Computed values

DFT (PBEsol) gives Co3PdNi4 [No. 12] (at a pressure of 5 GPa) a longest Co bond length in the first coordination shell of 2.605 Å and a relative change in volume ΔV/V_0 of -2.079 %. DFT (PBEsol) gives RuCoNi2 [No. 44] (uniaxial [001] strain of -0.75%) a longest Co bond length in the first coordination shell of 2.532 Å and an average strain perpendicular to the loading direction of 0.207 %. DFT (PBEsol) predicts that Mn5Co6Ge [Immm] (+2% uniaxial strain along [001]) has a longest Co bond length in the first coordination shell of 2.482 Å and an average strain perpendicular to the loading direction of -0.498 %. DFT (PBEsol) gives Nd2Co2Al [No. 71] (remark: doubtful) a longest Co bond length in the first coordination shell of 2.924 Å. DFT (r2SCAN) predicts that Ta4CoCu3Al4 [Amm2] (at 5 GPa) has a longest Co bond length in the first coordination shell of 2.876 Å and a relative change in volume ΔV/V_0 of -2.488 %. hybrid DFT (HSE06) predicts that CoPSe [No. 14] (+2.4% (100) biaxial strain) has a longest Co bond length in the first coordination shell of 2.434 Å and a strain perpendicular to the (100) plane of -0.707 %. DFT (r2SCAN) predicts that Sc3Zr2Co2 [No. 12] (at a pressure of 12 GPa) has a longest Co bond length in the first coordination shell of 2.639 Å and a relative change in volume ΔV/V_0 of -10.96 %. DFT (PBEsol) predicts that V3Rh3Co2 [No. 71] has a longest Co bond length in the first coordination shell of 2.581 Å. DFT (PBEsol) gives Ti3Co5 [No. 65] (uniaxial [001] strain of -0.5%) a longest Co bond length in the first coordination shell of 2.801 Å and an average strain perpendicular to the loading direction of 0.170 %. DFT (PBEsol) gives FeCoPd4Ni5 [No. 8] (-1.5% (001) biaxial strain) a longest Co bond length in the first coordination shell of 2.613 Å and a strain perpendicular to the (001) plane of 1.656 %. DFT (r2SCAN) predicts that MoCoNi2Si5 [No. 44] (-2% (100) biaxial strain) has a longest Co bond length in the first coordination shell of 2.381 Å and a strain perpendicular to the (100) plane of 1.607 %. DFT (PBEsol) gives Fe2CoNi5 [No. 47] (uniaxial [001] strain of +1.2%) a longest Co bond length in the first coordination shell of 2.479 Å and an average strain perpendicular to the loading direction of -0.422 %. DFT (r2SCAN) gives CuCo5 [Cmmm] (+0.75% biaxial strain in the (100) plane) a longest Co bond length in the first coordination shell of 2.553 Å and a strain perpendicular to the (100) plane of -0.863 %. DFT (PBEsol) predicts that WCo5 [No. 65] has a longest Co bond length in the first coordination shell of 2.521 Å. DFT (PBEsol) predicts that FeCo3Pt [No. 11] (-1.5% (001) biaxial strain) has a longest Co bond length in the first coordination shell of 2.715 Å and a strain perpendicular to the (001) plane of 1.583 %. DFT (r2SCAN) gives CoNiSi [No. 62] (at a pressure of 5 GPa) a longest Co bond length in the first coordination shell of 2.627 Å and a relative change in volume ΔV/V_0 of -2.045 %. hybrid DFT (HSE06) predicts that CdCoF5 [No. 71] has a longest Co bond length in the first coordination shell of 1.958 Å. DFT (r2SCAN) predicts that Cu3Co4Ni5 [Pmm2] (at 15 GPa) has a longest Co bond length in the first coordination shell of 2.488 Å and a relative change in volume ΔV/V_0 of -6.542 %. DFT (r2SCAN) predicts that CoGe2 [No. 64] (+1.5% (100) biaxial strain) has a longest Co bond length in the first coordination shell of 2.506 Å and a strain perpendicular to the (100) plane of -1.072 %. DFT (r2SCAN) gives NbCo6Ti5 [No. 65] (at a pressure of 8 GPa) a longest Co bond length in the first coordination shell of 3.060 Å and a relative change in volume ΔV/V_0 of -4.293 %. DFT (PBEsol) predicts that MnCo2Zn3 [No. 65] has a longest Co bond length in the first coordination shell of 2.576 Å. DFT (PBEsol) gives FeCoB2 [No. 38] (+3% (100) biaxial strain) a longest Co bond length in the first coordination shell of 2.169 Å and a strain perpendicular to the (100) plane of -3.070 %. DFT (r2SCAN) gives SiCoGe [No. 62] (uniaxial [010] strain of +1%) a longest Co bond length in the first coordination shell of 2.523 Å and an average strain perpendicular to the loading direction of -0.305 %. r²SCAN+rVV10 gives Mn2CoS2O4 [No. 8] (uniaxial [010] strain of +0.8%) a longest Co bond length in the first coordination shell of 1.903 Å and an average strain perpendicular to the loading direction of -0.248 %. DFT (r2SCAN) gives Co6CuAg [No. 25] (at a pressure of 2.5 GPa) a longest Co bond length in the first coordination shell of 2.778 Å and a relative change in volume ΔV/V_0 of -1.349 %. DFT (r2SCAN) predicts that PtCo5Al6 [No. 65] (at a pressure of 8 GPa) has a longest Co bond length in the first coordination shell of 2.853 Å and a relative change in volume ΔV/V_0 of -3.918 %. DFT (r2SCAN) predicts that CoFeBi2O8 [Cmmm] (at 3 GPa) has a longest Co bond length in the first coordination shell of 2.069 Å and a relative change in volume ΔV/V_0 of -1.604 %. DFT (r2SCAN) gives CoNiAl2 [No. 51] a longest Co bond length in the first coordination shell of 2.461 Å. DFT (r2SCAN) gives HfCoSi [No. 62] (+2% (010) biaxial strain) a longest Co bond length in the first coordination shell of 2.493 Å and a strain perpendicular to the (010) plane of -1.704 %. DFT (r2SCAN) predicts that CoIn2 [No. 70] (uniaxial [001] strain of +1.5%) has a longest Co bond length in the first coordination shell of 2.749 Å and an average strain perpendicular to the loading direction of -0.328 %.